| crystal | theory | remark | result |
|---|---|---|---|
| amorphous Si56Al28La16 oxide | a learned potential | - | density 3.071 g/cm³; number density 69.50 atoms/nm³; mean coordination of the cations 4.531 |
| glassy SiO2-B2O3-Al2O3-La2O3 (molar ratio 58.2:17:12.8:12.1) | r²SCAN+rVV10 | a learned potential made the glass | density 3.169 g/cm³; Young's modulus 59.4 GPa; mean coordination of the cations 4.31; mean bond length 1.866 Å; formation energy -3.06 eV/atom |
| amorphous Si72Al17Sc11 oxide | a learned potential | - | density 2.399 g/cm³; number density 69.44 atoms/nm³; mean coordination of the cations 4.174 |
| glassy In0.95W0.05O1.575 | r²SCAN+rVV10 | a learned potential made the glass | density 6.982 g/cm³; Young's modulus 107 GPa; mean coordination of the cations 5.64; mean bond length 2.146 Å; formation energy -1.82 eV/atom |
| glassy Se56Si24Ge15Ag5 | r²SCAN+rVV10 | a learned potential made the glass | density 4.134 g/cm³; Young's modulus 25.5 GPa; mean coordination 2.99; mean bond length 2.418 Å; formation energy -0.242 eV/atom |
| glassy ZnO-Al2O3-SnO2-In2O3 (molar ratio 48.8:14.4:26.2:10.6) | r²SCAN+rVV10 | a learned potential made the glass | density 5.633 g/cm³; Young's modulus 119 GPa; mean coordination of the cations 4.90; mean bond length 2.005 Å; formation energy -2.04 eV/atom |
| glassy In0.86Zn0.14O1.43 | r²SCAN+rVV10 | a learned potential made the glass | density 6.792 g/cm³; Young's modulus 102 GPa; mean coordination of the cations 5.41; mean bond length 2.141 Å; formation energy -1.74 eV/atom |
| glassy ZrO2-SiO2-Al2O3 (molar ratio 73.7:21.1:5.3) | r²SCAN+rVV10 | a learned potential made the glass | density 4.714 g/cm³; Young's modulus 116 GPa; mean coordination of the cations 5.75; mean bond length 2.040 Å; formation energy -3.47 eV/atom |
| melt-quenched amorphous Fe84B16 | r²SCAN | a learned potential made the glass | density 7.413 g/cm³; mean coordination 12.3; mean bond length 2.498 Å; formation energy 0.0520 eV/atom |
| glassy Al0.56Mg0.29Sr0.15O0.64N0.43 | r²SCAN+rVV10 | a learned potential made the glass | density 3.301 g/cm³; Young's modulus 138 GPa; mean coordination of the cations 4.52; mean bond length 2.078 Å; formation energy -2.31 eV/atom |
| glassy SnO2-In2O3-ZnO-SiO2 (molar ratio 50.9:18.3:17.8:13) | r²SCAN+rVV10 | a learned potential made the glass | density 6.079 g/cm³; Young's modulus 112 GPa; mean coordination of the cations 5.38; mean bond length 2.051 Å; formation energy -1.88 eV/atom |
| amorphous Sn53In47 oxide | r²SCAN+rVV10 | a learned potential made the glass | density 6.723 g/cm³; Young's modulus 125 GPa; mean coordination of the cations 5.87; mean bond length 2.112 Å; formation energy -1.78 eV/atom |
| glassy MgO-Al2O3-HfO2 (molar ratio 43.6:21.2:35.2) | r²SCAN+rVV10 | a learned potential made the glass | density 5.461 g/cm³; Young's modulus 147 GPa; mean coordination of the cations 5.18; mean bond length 1.986 Å; formation energy -3.31 eV/atom |
| glassy silicon yttrium oxynitride (Y/(Si+Y) = 0.12, N/(N+O) = 0.79) | r²SCAN+rVV10 | a learned potential made the glass | density 3.291 g/cm³; Young's modulus 202 GPa; mean coordination of the cations 4.29; mean bond length 1.851 Å; formation energy -1.55 eV/atom |
| amorphous Si86Al14 oxide | r²SCAN+rVV10 | a learned potential made the glass | density 2.329 g/cm³; Young's modulus 74.4 GPa; mean coordination of the cations 4.01; mean bond length 1.635 Å; formation energy -2.98 eV/atom |
| melt-quenched amorphous W76Co24 | r²SCAN | a learned potential made the glass | density 17.11 g/cm³; mean coordination 12.7; mean bond length 2.789 Å; formation energy 0.356 eV/atom |
| glassy Se73As27 | r²SCAN+rVV10 | a learned potential made the glass | density 4.368 g/cm³; Young's modulus 13.6 GPa; mean coordination 2.27; mean bond length 2.408 Å; formation energy 0.00662 eV/atom |
| glassy Si0.57B0.33Al0.1O1.39N0.26 | r²SCAN+rVV10 | a learned potential made the glass | density 2.159 g/cm³; Young's modulus 63.8 GPa; mean coordination of the cations 3.65; mean bond length 1.589 Å; formation energy -2.49 eV/atom |
| glassy HfO2-La2O3 (molar ratio 91.9:8.1) | r²SCAN+rVV10 | a learned potential made the glass | density 8.938 g/cm³; Young's modulus 142 GPa; mean coordination of the cations 6.50; mean bond length 2.173 Å; formation energy -3.75 eV/atom |
| glassy Ta2O5-Ga2O3-PbO (molar ratio 42.3:20.3:37.4) | r²SCAN+rVV10 | a learned potential made the glass | density 7.279 g/cm³; Young's modulus 61.6 GPa; mean coordination of the cations 5.35; mean bond length 2.094 Å; formation energy -2.54 eV/atom |
| melt-quenched amorphous Fe59Co18Nb16P7 | r²SCAN | a learned potential made the glass | density 7.929 g/cm³; mean coordination 12.6; mean bond length 2.634 Å; formation energy 0.00898 eV/atom |
| glassy Se48Ge35Te17 | r²SCAN+rVV10 | a learned potential made the glass | density 4.596 g/cm³; Young's modulus 19.9 GPa; mean coordination 2.71; mean bond length 2.456 Å; formation energy -0.131 eV/atom |
| glassy Ta2O5-Y2O3 (molar ratio 71:29) | r²SCAN+rVV10 | a learned potential made the glass | density 7.136 g/cm³; Young's modulus 96.2 GPa; mean coordination of the cations 6.02; mean bond length 2.082 Å; formation energy -3.26 eV/atom |
| glassy Sb40Se50Te10 | r²SCAN+rVV10 | a learned potential made the glass | density 5.316 g/cm³; Young's modulus 18.8 GPa; mean bond length 2.687 Å; formation energy -0.164 eV/atom |
| amorphous Si oxynitride with 7% N | r²SCAN+rVV10 | a learned potential made the glass | density 2.304 g/cm³; Young's modulus 78.4 GPa; mean coordination of the cations 3.98; mean bond length 1.630 Å; formation energy -2.78 eV/atom |
| glassy Se58Ge32Te10 | r²SCAN+rVV10 | a learned potential made the glass | density 4.337 g/cm³; Young's modulus 16.8 GPa; mean coordination 2.64; mean bond length 2.421 Å; formation energy -0.167 eV/atom |
| glassy In2O3-SnO2-GeO2 (molar ratio 53.8:38.5:7.7) | r²SCAN+rVV10 | a learned potential made the glass | density 6.635 g/cm³; Young's modulus 111 GPa; mean coordination of the cations 5.59; mean bond length 2.113 Å; formation energy -1.78 eV/atom |
| glassy Si0.83Al0.17O0.69N0.81 | r²SCAN+rVV10 | a learned potential made the glass | density 2.877 g/cm³; Young's modulus 182 GPa; mean coordination of the cations 4.03; mean bond length 1.723 Å; formation energy -1.89 eV/atom |
| glassy S78Ge11Sb11 | r²SCAN+rVV10 | a learned potential made the glass | density 2.777 g/cm³; Young's modulus 11.9 GPa; mean coordination 2.35; mean bond length 2.252 Å; formation energy -0.102 eV/atom |
| glassy Al2O3-TiO2-ZrO2 (molar ratio 39.9:51.7:8.4) | r²SCAN+rVV10 | a learned potential made the glass | density 3.635 g/cm³; Young's modulus 142 GPa; mean coordination of the cations 5.10; mean bond length 1.890 Å; formation energy -3.27 eV/atom |
| glassy Si0.6Ca0.4O0.67N0.62 | r²SCAN+rVV10 | a learned potential made the glass | density 2.889 g/cm³; Young's modulus 112 GPa; mean coordination of the cations 4.82; mean bond length 2.072 Å; formation energy -2.24 eV/atom |
| amorphous Si73Ca27 oxynitride with 17% N | r²SCAN+rVV10 | a learned potential made the glass | density 2.646 g/cm³; Young's modulus 79.6 GPa; mean coordination of the cations 4.54; mean bond length 1.928 Å; formation energy -2.73 eV/atom |